| compound | symmetry | system | functional | calculated widest gap near the Fermi level [eV] | calculated gap between filled and empty levels [eV] | net spin moment of the cell [μB] | largest spin moment on one atom [μB] |
|---|---|---|---|---|---|---|---|
| orthorhombic SrCa2WN4 | Pmn21 | neutral V_Sr center, 32-atom cell | HSE06 | 2.735 | 0.170 | 2 | 0.427 |